According to r²SCAN, an O atom (bonded to 3 In and 1 Zn; 3.93 Å from the defect) at an O vacancy holding two H (charge +2; as one H on metal and a hydroxyl; the missing O was bonded to 2 Ga and 1 Zn; nearest metals Ga at 1.8 Å, Ga at 1.9 Å, Zn at 2.5 Å, Zn at 3.9 Å and Ga at 3.9 Å) in amorphous-phase InGaZnO<sub>4</sub> (remark: not checked against measurements; a learned potential made the glass; without the cell's charged background, about 0.2 eV higher per unit of positive charge; with the core hole its sign may differ) has an initial-state O 1s binding-energy shift (relative to its element's mean in the defect-free film) of -0.17 eV and an initial-state O 1s binding-energy shift (relative to the same atom without the defect) of -0.04 eV.